DFT results

trigonal calcium nitride in P-3m1 | r²SCAN | electron effective mass: 1.10 m_e
monoclinic ZrCsBS4 in P2_1/m | r²SCAN | energy above the ground-state hull: 29 meV/atom | atomization energy per atom: 4.82 eV/atom | density: 3.69 g/cm³
Bi3AuO7 in C2221 | r²SCAN | Drude plasma energy ħΩ_p: 0.56 eV | root-mean-square Fermi velocity: 1.15 ×10⁵ m/s | ρλ: 247 ×10⁻¹⁶ Ω m² | smallest principal plasma frequency: 0.49 eV | largest principal plasma frequency: 0.64 eV | ρλ along the most favorable axis: 191 ×10⁻¹⁶ Ω m²
trigonal CrSrLiF6 in P312 | r²SCAN+U | electron DOS effective mass: 11 m_e | effective density of states at the conduction band edge at 300 K: 8.9e+20 cm⁻³ | energy difference from the first conduction band to the next with the same spin: 0.04 eV | ΔE from CBM to opposite-spin CBM: 0.86 eV | hole effective mass mp*: 33 m_e | hole density-of-states effective mass: 20 m_e
monoclinic zirconium trisulfide in P2_1/m | r²SCAN+rVV10 | G: 26.1 GPa | Young modulus: 65.0 GPa | Poisson's coefficient ν: 0.25 | density: 3.72 g/cm³ | bulk modulus: 37.7 GPa | universal anisotropy index A^U: 2.3 [experiment: density 3.66 g/cm³ (monoclinic, 298 K)]
monoclinic C10H12CuN8S2 in P2_1/c | HSE06 | computed band-gap energy: 3.21 eV
tetragonal strontium lanthanum gallate in I4mm | r²SCAN | effective mass of electrons in the (001) plane: 0.62 m_e | electron effective mass along c: 1.0 m_e
tetragonal Bi4Pt3RhBa2 in P-4m2 | r²SCAN+rVV10 | mean Bader effective charge QB of Ba: 1.31 e | mean Bader effective charge QB of Rh: -0.58 e | mean Bader effective charge QB of Pt: -1.02 e | mean Bader effective charge QB of Bi: 0.26 e